Calculated properties

We ran DFT (PBEsol) on NaLiPd6 in #12 (ε_biax = +2% in the (001) plane, all other strains zero) and found that its computed Eg is 0.00 eV. We ran GW (G0W0@PBEsol) on half-Heusler TiCoSb and found that its computed Eg is 1.43 eV. We ran PBE0@PBE on BiSeCl in #62 (under 4.5 GPa pressure) and found that its computed Eg is 2.27 eV. When GaAlSb2 in P3m1 (at 20 GPa) is calculated with GW (G0W0@LDA), the computed Eg is 0.91 eV. We ran PBEsol0 on NaReO4 in I41/a (on the lattice of AgReO4) and found that its computed Eg is 5.98 eV. We ran DFT (PBE) on YInSc2Al2N6 in #5 and found that its computed Eg is 1.53 eV. We ran PBE0@PBE on rock-salt ZnO in Fm-3m (+2% biaxial strain in the (111) plane) and found that its computed Eg is 2.98 eV. When unstrained ZnO (wurtzite) is measured, the band gap is 3.44 eV (direct, T up to about 10 K). When SrSnS2 in P21/c (on the lattice of BaSnS2) is calculated with B3LYP, the computed Eg is 2.56 eV. We ran DFT (PBE) on Y2Ga2AlInN6 in #1 and found that its computed Eg is 2.39 eV. When Zr2Fe2AsI in #160 (under 5 GPa pressure) is calculated with GW (G0W0@PBE), the computed Eg is 0.51 eV. We ran HSE06 hybrid DFT on Al3NSb2 in #156 and found that its computed Eg is 0.00 eV. We ran DFT (PBE) on CdGeNSb in #156 (fixed CdTiNSb cell) and found that its computed Eg is 0.00 eV. When CrB-type SrSi in Cmcm (-1.2% biaxial strain in the (100) plane) is calculated with DFT (PBE), the computed Eg is 0.00 eV. We ran PBE+D3(BJ) on ScTe2Sb3Se in #160 (fixed ScTe2Bi3Se cell) and found that its computed Eg is 0.00 eV. When cubic spinel CdCr2O4 (FM) is calculated with DFT (PBE), the computed Eg is 1.29 eV. We ran HSE06@PBE on InGa2AlO6 in #146 and found that its computed Eg is 4.33 eV. When MgSiN2 in #187 is calculated with r2SCAN meta-GGA, the computed Eg is 0.58 eV. In experiments on MgSiN2 (Pna21), the band gap is 5.6 eV (X-ray emission and absorption). When Al3PAsSb in #44 is calculated with GW (G0W0@PBE), the computed Eg is 1.72 eV. When NaLiI6O16 in #81 (under 2.5 GPa pressure) is calculated with HSE06+D3(BJ), the computed Eg is 4.10 eV. We ran rVV10 on SnGeSb4Se8 in #12 and found that its computed Eg is 0.00 eV. We ran r2SCAN meta-GGA on WMoO6 in #74 (uniaxial [010] strain of +1.5%) and found that its computed Eg is 0.47 eV. We ran DFT-LDA on InGaSeTe in #46 and found that its computed Eg is 0.00 eV. We ran DFT-LDA on In3Ge2 in #12 (fixed In3Sn2 cell) and found that its computed Eg is 0.00 eV. When TiSiC2 in Cm is calculated with DFT (PBEsol), the computed Eg is 0.76 eV.